Computed values

| crystal | symmetry | functional | result |
|---|---|---|---|
| samarium zinc arsenide Sm₂Zn₇As₇ | R3m, #160 | r2SCAN | ρ_calc 6.07 g/cm3; E_hull (compound itself excluded from the hull) 37 meV atom⁻¹; density of states at the Fermi energy 0.18 per eV per atom |
| neodymium chromium germanide NdCrGe₃ | P6₃/mmc, #194 | PBE | ρ_calc 7.28 g/cm3; E_hull (compound itself excluded from the hull) 44 meV atom⁻¹; density of states at the Fermi energy 0.41 per eV per atom |
| calcium gold nitride Ca₂AuN | Cmcm, #63 | PBE | ρ_calc 6.01 g/cm3; E_hull (compound itself excluded from the hull) -41 meV atom⁻¹; E_coh 3.83 eV/atom; density of states at the Fermi energy 0.09 per eV per atom |
| Li9Sm3Zn4 | P4/mmm | r2SCAN | ρ_calc 3.77 g/cm3; E_hull (compound itself excluded from the hull) 30 meV atom⁻¹; density of states at the Fermi energy 0.53 per eV per atom |
| MnRuAl | Cmmm | r2SCAN | ρ_calc 7.53 g/cm3; E_hull (compound itself excluded from the hull) 7 meV atom⁻¹; E_coh 4.89 eV/atom; density of states at the Fermi energy 0.42 per eV per atom |
| barium cadmium arsenide Ba₂CdAs₂ | I4/mmm, #139 | r2SCAN | ρ_calc 4.65 g/cm3; E_hull (compound itself excluded from the hull) 119 meV atom⁻¹; E_coh 3.22 eV/atom |
| Y2Nb3Si4 | P21/c | r2SCAN | ρ_calc 5.82 g/cm3; E_hull (compound itself excluded from the hull) -67 meV atom⁻¹; E_coh 6.00 eV/atom; density of states at the Fermi energy 0.47 per eV per atom |
| UCo2P2 | I4/mmm | r2SCAN | ρ_calc 9.89 g/cm3; E_coh 5.20 eV/atom; density of states at the Fermi energy 0.445 per eV per atom |
| manganese cobalt phosphide MnCoP | F-43m, #216 | PBE | ρ_calc 6.27 g/cm3; E_hull (compound itself excluded from the hull) 297 meV atom⁻¹; E_coh 4.47 eV/atom; density of states at the Fermi energy 0.54 per eV per atom |
| Y(CO₃)(OH)·H₂O | P2₁, #4 | r2SCAN+rVV10 | ρ_calc 3.17 g/cm3; E_hull (compound itself excluded from the hull) 22 meV atom⁻¹; E_coh 5.30 eV/atom |
| ReBr₂Cl₂ | Fdd2, #43 | r2SCAN+rVV10 | ρ_calc 5.47 g/cm3; E_hull (compound itself excluded from the hull) 42 meV atom⁻¹; E_coh 3.32 eV/atom |
| Li3Mo2N4 | R-3m | r2SCAN | ρ_calc 5.46 g/cm3; E_coh 4.66 eV/atom; density of states at the Fermi energy 0.20 per eV per atom |